{"compound": "TiSi2S4Br3", "space_group": "Imma", "method": "r2SCAN+rVV10", "volume [Å³/atom]": 26.9}